Simulation summary

1. tetragonal Si2W (I4/mmm), Ir diffusion by exchange with a vacancy, substitutional on the W site, paired with a W vacancy, chemical potentials limited by the elemental phases or spontaneous vacancy formation, competing compounds neglected: DFT (r2SCAN) (remark: this method missed its lab check; may not be converged with the cell's size; an upper bound; diffusion in real samples may be far faster) activation energy of diffusion with equilibrium vacancies, W-rich 9.73 eV, activation energy of diffusion with equilibrium vacancies, Si-rich 8.80 eV
2. AuAl2 (Fm-3m), Cr migration by the vacancy mechanism, on Al's site, paired with a vacancy of Al, rich limits set by the pure elements or spontaneous vacancies, ignoring other compounds: DFT (r2SCAN) (remark: this method missed its lab check; diffusion in real samples may be far faster) activation energy of diffusion with equilibrium vacancies, Au-rich 2.25 eV, activation energy of diffusion with equilibrium vacancies, Al-rich 2.97 eV
3. cubic CZr (Fm-3m), Bi diffusion by exchange with a vacancy, substitutional on the C site, paired with a C vacancy, chemical potentials limited by the elemental phases or spontaneous vacancy formation, competing compounds neglected: PBEsol on r2SCAN geometries (remark: the same calculation in r2SCAN missed its lab check; diffusion in real samples may be far faster) activation energy of diffusion with equilibrium vacancies, Zr-rich 3.34 eV, activation energy of diffusion with equilibrium vacancies, C-rich 4.30 eV
4. orthorhombic IrSi (Pnma), Zn diffusion by exchange with a vacancy, at a Si lattice site with a paired Si vacancy, cell axes ordered b < a < c, rich limits bounded by the pure elements or by spontaneously forming vacancies, no competing compounds included: PBEsol on r2SCAN geometries (remark: the same calculation in r2SCAN missed its lab check; diffusion in real samples may be far faster) activation energy of diffusion with equilibrium vacancies, Ir-rich 3.01 eV, activation energy of diffusion with equilibrium vacancies, Si-rich 4.47 eV
5. Ti3SiC2 (P63/mmc), Hf migration by the vacancy mechanism, on Si's site, paired with a vacancy of Si: optB86b-vdW on r2SCAN geometries (remark: the same calculation in r2SCAN missed its lab check; diffusion in real samples may be far faster) activation energy of diffusion with equilibrium vacancies, referenced to bulk Si 3.34 eV
6. TaSi2 (P6222), Ir migration by the vacancy mechanism, on Ta's site, paired with a vacancy of Ta, rich limits set by the pure elements or spontaneous vacancies, ignoring other compounds: optB86b-vdW on r2SCAN geometries (remark: the same calculation in r2SCAN missed its lab check; an upper bound; a lower path may be missing; diffusion in real samples may be far faster) activation energy of diffusion with equilibrium vacancies, Ta-rich 8.38 eV, activation energy of diffusion with equilibrium vacancies, Si-rich 7.02 eV
7. cubic AlRu (Pm-3m), Bi diffusion by exchange with a vacancy, substitutional on the Al site, paired with an Al vacancy, chemical potentials limited by the elemental phases or spontaneous vacancy formation, competing compounds neglected: RPBE on r2SCAN geometries (remark: the same calculation in r2SCAN missed its lab check; a structure wasn't relaxed in its final electronic state; an upper bound; the vacancy wasn't relaxed in its final electronic state; diffusion in real samples may be far faster) activation energy of diffusion with equilibrium vacancies, Ru-rich 4.85 eV, activation energy of diffusion with equilibrium vacancies, Al-rich 6.12 eV
8. trigonal CW2 (P-31m), Cr diffusion by exchange with a vacancy, substitutional on the W site, paired with a W vacancy, chemical potentials limited by the elemental phases or spontaneous vacancy formation, competing compounds neglected: optB86b-vdW on r2SCAN geometries (remark: the same calculation in r2SCAN missed its lab check; diffusion in real samples may be far faster) activation energy of diffusion with equilibrium vacancies, W-rich 3.99 eV, activation energy of diffusion with equilibrium vacancies, C-rich 3.91 eV
9. cubic NTi (Fm-3m), Sn diffusion by exchange with a vacancy, substitutional on the N site, paired with a N vacancy, chemical potentials limited by the elemental phases or spontaneous vacancy formation, competing compounds neglected: RPBE on r2SCAN geometries (remark: the same calculation in r2SCAN missed its lab check; diffusion in real samples may be far faster) activation energy of diffusion with equilibrium vacancies, Ti-rich 2.46 eV, activation energy of diffusion with equilibrium vacancies, N-rich 4.23 eV
10. hexagonal NTa (P-6m2), Sb diffusion by exchange with a vacancy, substitutional on the Ta site, paired with a Ta vacancy, chemical potentials limited by the elemental phases or spontaneous vacancy formation, competing compounds neglected: PBEsol on r2SCAN geometries (remark: the same calculation in r2SCAN missed its lab check; diffusion in real samples may be far faster) activation energy of diffusion with equilibrium vacancies, Ta-rich 7.00 eV, activation energy of diffusion with equilibrium vacancies, N-rich 4.33 eV
11. trigonal Al3Ni2 (P-3m1), Ge diffusion by exchange with a vacancy, from Ge_Ni plus V_Ni, ground-state pair has Ge moved to the Al sublattice, rich-limit chemical potentials from the elements or vanishing vacancy formation energy, competing compounds neglected: PBEsol on r2SCAN geometries (remark: the same calculation in r2SCAN missed its lab check; an upper bound; diffusion in real samples may be far faster) activation energy of diffusion with equilibrium vacancies, Ni-rich 4.58 eV, activation energy of diffusion with equilibrium vacancies, Al-rich 3.03 eV
12. tetragonal NTi2 (P42/mnm), Bi diffusion by exchange with a vacancy, substitutional on the Ti site, paired with a Ti vacancy, chemical potentials limited by the elemental phases or spontaneous vacancy formation, competing compounds neglected: optB86b-vdW on r2SCAN geometries (remark: the same calculation in r2SCAN missed its lab check; diffusion in real samples may be far faster) activation energy of diffusion with equilibrium vacancies, Ti-rich 4.00 eV, activation energy of diffusion with equilibrium vacancies, N-rich 1.83 eV
13. cubic AlRh (Pm-3m), Sn diffusion by exchange with a vacancy, substitutional on the Al site, paired with an Al vacancy, chemical potentials limited by the elemental phases or spontaneous vacancy formation, competing compounds neglected: RPBE on r2SCAN geometries (remark: the same calculation in r2SCAN missed its lab check; diffusion in real samples may be far faster) activation energy of diffusion with equilibrium vacancies, Rh-rich 1.61 eV, activation energy of diffusion with equilibrium vacancies, Al-rich 3.20 eV
14. Zr (P63/mmc), Li migration by the vacancy mechanism, on Zr's site, paired with a vacancy of Zr: DFT (r2SCAN) (remark: this method missed its lab check on differences between solutes) activation energy for diffusion including vacancy formation, thermal equilibrium vacancies 2.83 eV, activation energy of diffusion at a fixed vacancy concentration 0.53 eV
15. hexagonal NV (P-6m2), Mg diffusion by exchange with a vacancy, substitutional on the V site, paired with a V vacancy, chemical potentials limited by the elemental phases or spontaneous vacancy formation, competing compounds neglected: RPBE on r2SCAN geometries (remark: the same calculation in r2SCAN missed its lab check; a structure wasn't relaxed in its final electronic state; diffusion in real samples may be far faster) activation energy of diffusion with equilibrium vacancies, V-rich 5.91 eV, activation energy of diffusion with equilibrium vacancies, N-rich 3.96 eV
16. hexagonal MoP (P-6m2), Ir diffusion by exchange with a vacancy, substitutional on the Mo site, paired with a Mo vacancy, chemical potentials limited by the elemental phases or spontaneous vacancy formation, competing compounds neglected: RPBE on r2SCAN geometries (remark: the same calculation in r2SCAN missed its lab check; a structure wasn't relaxed in its final electronic state; a saddle isn't fully relaxed; an upper bound; diffusion in real samples may be far faster) activation energy of diffusion with equilibrium vacancies, Mo-rich 5.51 eV, activation energy of diffusion with equilibrium vacancies, P-rich 4.26 eV